Computed values

When zinc-blende GaAs (F-43m) (-3% biaxial strain in the (111) plane) is calculated with GFN1-xTB (tight binding), the strain energy is 16.91 meV/atom and the mean in-plane stress σ_∥ (positive = tensile) is -4.010 GPa.
When ordered Mg0.5Zn0.5O (R-3m) (+0.8% [1-100] uniaxial strain) is calculated with DFT (LDA), the strain energy is 0.545 meV/atom and the σ_uniaxial (tensile > 0) is 2.326 GPa.
We ran SevenNet-l3i5 (machine-learned potential) on Ge3Si (P-4m2) (+1.5% uniaxial strain along [001]) and found that its strain energy is 1.200 meV/atom and its σ_uniaxial (tensile > 0) is 1.134 GPa.
When barium copper selenide (BaCu2Se2) (I4/mmm) (biaxial ε_∥ = -1.5%, (001) plane) is calculated with DFT (r2SCAN), the strain energy is 3.401 meV/atom and the mean in-plane stress σ_∥ (positive = tensile) is -1.598 GPa.
When SiC (P3m1) (biaxial ε_∥ = -1.5%, (0001) plane) is calculated with PET-OMat-S (machine-learned potential), the strain energy is 8.478 meV/atom and the mean in-plane stress σ_∥ (positive = tensile) is -8.702 GPa.
We ran DFT (PBEsol) on rocksalt CaS (biaxial ε_∥ = -0.8%, (111) plane) and found that its strain energy is 1.081 meV/atom and its mean in-plane stress σ_∥ (positive = tensile) is -0.965 GPa.
We ran SevenNet-l3i5+D3(BJ) (machine-learned potential) on ordered In0.5Ga0.5N (P-4m2) (biaxial ε_∥ = -1%, (110) plane) and found that its strain energy is 1.431 meV/atom and its mean in-plane stress σ_∥ (positive = tensile) is -1.707 GPa.
We ran PET-OMat-S (machine-learned potential) on CsCl-type AuMg (-1.6% [001] uniaxial strain) and found that its strain energy is 0.758 meV/atom and its σ_uniaxial (tensile > 0) is -0.857 GPa.
When ordered Ga0.5Al0.5Sb (P-4m2) (biaxial ε_∥ = -1.2%, (001) plane) is calculated with PET-OMAD-S (machine-learned potential), the strain energy is 1.983 meV/atom and the mean in-plane stress σ_∥ (positive = tensile) is -0.932 GPa.
When CsCl-type AlCo (biaxial ε_∥ = +2.25%, (111) plane) is calculated with EAM (force field), the strain energy is 9.190 meV/atom and the mean in-plane stress σ_∥ (positive = tensile) is 4.667 GPa.
When rutile-type SiO2 (-2.4% [110] uniaxial strain) is calculated with non-SCC DFTB (tight binding), the strain energy is 9.247 meV/atom and the σ_uniaxial (tensile > 0) is -17.01 GPa.
We ran GFN1-xTB (tight binding) on fluorite-type NiSi2 (under +1.5% shear between [001] and [110]) and found that its strain energy is 0.251 meV/atom and its shearing stress is 0.301 GPa.
When NaCl-type SrSe ((001) plane strained biaxially by +3%, remaining dimensions unchanged) is calculated with DFT (r2SCAN), the strain energy is 17.60 meV/atom and the mean in-plane stress σ_∥ (positive = tensile) is 2.943 GPa.
When c-BN (biaxial ε_∥ = -1.5%, (001) plane) is calculated with PBE+D3(BJ), the strain energy is 7.828 meV/atom and the mean in-plane stress σ_∥ (positive = tensile) is -14.15 GPa.
We ran MACE-MPA-0 (machine-learned potential) on Ti2CGe MAX phase (P63/mmc) (+1.5% strain along [0001], no Poisson relaxation) and found that its strain energy is 1.954 meV/atom and its σ_uniaxial (tensile > 0) is 3.238 GPa.
We ran PET-OMat-S (machine-learned potential) on bcc Mo (under +3% shear between [001] and [110]) and found that its strain energy is 4.116 meV/atom and its shearing stress is 2.801 GPa.
We ran Stillinger-Weber (force field) on wurtzite GaN (P63mc) (-2% [0001] uniaxial strain) and found that its strain energy is 4.404 meV/atom and its σ_uniaxial (tensile > 0) is -6.079 GPa.
When ordered Si0.5Sn0.5 (P63mc) (biaxial ε_∥ = +2.25%, (0001) plane) is calculated with AM05, the strain energy is 10.75 meV/atom and the mean in-plane stress σ_∥ (positive = tensile) is 2.750 GPa.
We ran DFT (LDA) on CuAu-ordered Ga2PAs (P-4m2) (-1% biaxial strain in the (001) plane) and found that its strain energy is 1.798 meV/atom and its mean in-plane stress σ_∥ (positive = tensile) is -1.383 GPa.
When cubic BAs (F-43m) (+2.4% biaxial strain in the (110) plane, other dimensions held) is calculated with MACE-MPA-0 (machine-learned potential), the strain energy is 19.28 meV/atom and the mean in-plane stress σ_∥ (positive = tensile) is 8.829 GPa.
We ran rSCAN on antifluorite Na2Se (-3% [001] uniaxial strain) and found that its strain energy is 3.012 meV/atom and its σ_uniaxial (tensile > 0) is -1.210 GPa.
When rocksalt SrS (Fm-3m) (+3.6% strain along [111], no Poisson relaxation) is calculated with PET-OMAD-S (machine-learned potential), the strain energy is 8.680 meV/atom and the σ_uniaxial (tensile > 0) is 2.898 GPa.
When half-Heusler NiScSb (+2.4% [001] uniaxial strain) is calculated with DFT (LDA), the strain energy is 6.145 meV/atom and the σ_uniaxial (tensile > 0) is 4.526 GPa.
When antifluorite Na2S (Fm-3m) (biaxial ε_∥ = -2%, (001) plane) is calculated with rVV10, the strain energy is 4.242 meV/atom and the mean in-plane stress σ_∥ (positive = tensile) is -1.296 GPa.
When magnesium oxide (MgO) (Fm-3m) (biaxial ε_∥ = +1%, (110) plane) is calculated with vdW-DF, the strain energy is 2.183 meV/atom and the mean in-plane stress σ_∥ (positive = tensile) is 3.410 GPa.
When beta-Li3Sb (-1% [111] uniaxial strain) is calculated with revTPSS, the strain energy is 1.370 meV/atom and the σ_uniaxial (tensile > 0) is -1.098 GPa.
When calcium magnesium arsenide (CaMg2As2) (P-3m1) (biaxial ε_∥ = -0.75%, (0001) plane) is calculated with DFT (PBEsol), the strain energy is 1.072 meV/atom and the mean in-plane stress σ_∥ (positive = tensile) is -0.976 GPa.
When fluorite CaF2 (+0.5% [001] uniaxial strain) is calculated with DFT (PBEsol), the strain energy is 0.068 meV/atom and the σ_uniaxial (tensile > 0) is 0.719 GPa.
When zincblende ZnSe (biaxial ε_∥ = +0.8%, (001) plane) is calculated with PET-MAD-S 1.6 (machine-learned potential), the strain energy is 0.797 meV/atom and the mean in-plane stress σ_∥ (positive = tensile) is 0.665 GPa.
When ordered Sc0.5Ga0.5N (P3m1) (biaxial ε_∥ = -3%, (0001) plane) is calculated with DFT (PBE), the strain energy is 19.50 meV/atom and the mean in-plane stress σ_∥ (positive = tensile) is -8.190 GPa.
When sodium indium oxide (NaInO2) (R-3m) (-2.25% strain along [0001], no Poisson relaxation) is calculated with PBE+D4, the strain energy is 3.267 meV/atom and the σ_uniaxial (tensile > 0) is -3.333 GPa.
We ran MACE-MPA-0 (machine-learned potential) on B32 GaLi ((001) plane strained biaxially by -3%, remaining dimensions unchanged) and found that its strain energy is 8.281 meV/atom and its mean in-plane stress σ_∥ (positive = tensile) is -3.149 GPa.